Within r²SCAN, YCu₂Sb₂ (P4/nmm) is found to have a volume of 21.0 Å³ per atom. Within r2SCAN+rVV10, Li2Sn2S3 (C2/m) is found to have a formation energy of -0.85 eV per atom. Tl₄Mo₅O₁₇ (P1̄) was studied in r²SCAN, where its electronic permittivity by r2SCAN equals 4.27. Y₃Zn₁₁ (Immm) was studied in r²SCAN, where its bulk modulus equals 85 GPa. La₈Sc₇VO₂₄ (P1̄) was studied in HSE, where its density equals 5.90 g/cm³ and its energy above competing phases equals 3 meV/atom. Within r²SCAN, Zr₃B₄ (Immm) is found to have a computed band gap of 0.00 eV. HfGeO4 (I41/a) was studied in DD-r2SCANH with spin-orbit coupling, where its computed band gap equals 7.21 eV. Co4Ni3 (P63/m) was studied in GGA-PBEsol, where its bulk modulus equals 239 GPa. The Co_{Ge} defect in BeZnGe₂As₄ (I4̄2m) was studied in r2SCAN, against HSE06's band edges, where its defect's donor level, below the conduction-band bottom equals 0.30 eV, its defect's acceptor level, above the valence-band top equals 0.28 eV and its defect's deepest level, from the nearer band edge equals 0.18 eV. Within r²SCAN, AgCd₂InS₄ (Pmn2₁) is found to have a computed band gap of 1.24 eV. Within HSE, corundum-type Mg₄Nb₂O₉ is found to have a computed band gap of 5.28 eV. TlZnF3 (P63/mmc) was studied in r²SCAN, where its formation energy equals -2.35 eV per atom. AgAl₃As₂Te₂ (P4̄m2) was studied in r²SCAN, where its shear modulus equals 26 GPa and its Young's modulus equals 67 GPa. MgAg5Zn4 (P4/mmm) was studied in r²SCAN, where its formation energy equals -0.07 eV per atom. ScSe₂(201̄) (C2/m) was studied in r²SCAN, where its surface energy equals 0.35 J/m². NiAs-type BaO was studied in r2SCAN+rVV10, where its shear modulus equals 31 GPa and its Young's modulus equals 82 GPa. In the lab, BaO (rock salt, Fm-3m) shows a shear modulus of 35.37 GPa (298 K, adiabatic, Hill average of single-crystal constants, ultrasonic pulse). BaTe₃(100) (P4̄2₁m) was studied in HSE06, as a correction to r2SCAN, where its electron affinity by HSE06 equals 4.20 eV and its ionisation energy by HSE06 at the most stable face equals 5.72 eV. Within r²SCAN, GdCoSi2 (Cmcm) is found to have a formation energy of -0.72 eV per atom. Ti₇SiO₁₆ (Pc) was studied in r²SCAN, where its density equals 4.33 g/cm³, its energy above competing phases equals 50 meV/atom and its cohesive energy equals 6.69 eV/atom. Hf₂TiO₆ (Pbcn) was studied in r2SCAN+rVV10, where its volume equals 11.3 Å³ per atom. CdZn₂S₃ (C222₁) was studied in r²SCAN, where its formation energy equals -0.92 eV per atom. Within r²SCAN, FeSn₃ (Cmce) is found to have a density of 7.49 g/cm³, an energy above competing phases of 160 meV/atom, a cohesive energy of 3.45 eV/atom and a states at Fermi level of 0.41 per eV per atom. Ag₂ZnSiS₄ (Pc) was studied in r²SCAN, where its bulk modulus equals 67 GPa. Within the study of doping limits (r2SCAN+rVV10, against HSE06's band edges), AgCd2GaSe4 (Cm) is found to have a n-type doping limit below the conduction-band bottom of 0.13 eV and a p-type doping limit above the valence-band top of 0.20 eV.